First-principles data

With GW (G0W0@r²SCAN), we obtain for Al₂InP₂As in No. 119 a theoretical energy band gap of 2.20 eV.
Calculations on ordered Ba₀.₅Sr₀.₅Te in No. 160 with GGA-PBEsol yield a theoretical energy band gap of 1.58 eV.
Calculations on LiRh₂Ti in No. 123 (with the lattice vectors of TiRh₂Zn) with PBEsol+DMFT yield a theoretical energy band gap of 0.00 eV.
Calculations on RuZn₃ in No. 194 with GGA-PBEsol yield a theoretical energy band gap of 0.00 eV.
With HSE, we obtain for Y2CuO2 in I4/mmm a theoretical energy band gap of 0.00 eV.
Experiment gives unstrained Bi2O3 (P21/c) a band gap of 2.9 eV. Calculations on epsilon-Bi2O3 in Pccn (-3% biaxial strain in the (100) plane) with HSE yield a theoretical energy band gap of 2.98 eV.
Calculations on TiIr2 in Cmmm with WC yield a theoretical energy band gap of 0.00 eV.
Calculations on Pd₃Ba₂ in No. 71 (with the lattice vectors of Sr₂Pd₃) with HISS yield a theoretical energy band gap of 0.00 eV.
Calculations on Be₄CdSSe₄ in No. 119 with GW (G0W0@HSE06) yield a theoretical energy band gap of 3.77 eV.
With PBE0, we obtain for CoMg₂Sr₃O₆ in No. 5 a theoretical energy band gap of 3.77 eV.
With HSE, we obtain for PtK₂S₂ in No. 71 a theoretical energy band gap of 2.38 eV.
Calculations on KF₂H in No. 194 with r²SCAN yield a theoretical energy band gap of 7.39 eV.
With HSE, we obtain for Mg2Au3Sb in P-3m1 a theoretical energy band gap of 0.00 eV.
With DD-r²SCANH, we obtain for RhRbS₂ in No. 160 a theoretical energy band gap of 2.03 eV.
Calculations on POCl in No. 129 with BLYP+D3 yield a theoretical energy band gap of 1.13 eV.
With HISS+SOC, we obtain for AgLi₂Y₃ in No. 123 a theoretical energy band gap of 0.00 eV.
Calculations on GaCdSc₂ in No. 71 with HSE yield a theoretical energy band gap of 0.00 eV.
With GLLB-SC, we obtain for AsSeCl in No. 156 (under 1 GPa pressure) a theoretical energy band gap of 1.90 eV.
When CdCl2 (phase not stated) is measured, the band gap is 6.7 eV (35 K, approximate, onset of interband transition above exciton peak, reflectance). Calculations on CdCl2 in P-3m1 with DD-RSH-CAM yield a theoretical energy band gap of 6.35 eV.
Calculations on Na2CdS2 in P3m1 with DD-RSH-CAM yield a theoretical energy band gap of 2.54 eV.
With PBE0-1/3, we obtain for AlGa₂AsS₃ in No. 8 a theoretical energy band gap of 3.06 eV.
With HSE, we obtain for B₂NP in No. 115 a theoretical energy band gap of 2.18 eV.
With HISS, we obtain for SrSbPO₆ in No. 149 a theoretical energy band gap of 6.46 eV.
With GGA-PBEsol, we obtain for GaAlBP3 in P3m1 (at 16 GPa) a theoretical energy band gap of 0.19 eV.
With GGA-PBEsol, we obtain for Li₂NaP in No. 160 a theoretical energy band gap of 0.52 eV.
With HSE, we obtain for V₃HfC₂N₂ in No. 156 (with the lattice vectors of HfTa₃C₂N₂) a theoretical energy band gap of 0.00 eV.
Calculations on AlSbO4 in P2/c with GGA-PBEsol yield a theoretical energy band gap of 2.19 eV.
Experimentally, Nb3Ge (phase not stated) has a band gap of 0 eV (a metal, no gap). With GGA-PBEsol, we obtain for Nb₃Ge in No. 221 a theoretical energy band gap of 0.00 eV.
Calculations on PbSn₃S₃Se in No. 47 with HISS+SOC yield a theoretical energy band gap of 0.00 eV.
Calculations on ZnCd₂BeS₄ in No. 160 with HSE yield a theoretical energy band gap of 2.60 eV.
Calculations on SnBaK₂I₆ in No. 146 (-1.6% [112̄0] uniaxial strain) with GGA-PBEsol yield a theoretical energy band gap of 2.83 eV.
With BEEF-vdW, we obtain for SnHfO₄ in No. 141 a theoretical energy band gap of 2.43 eV.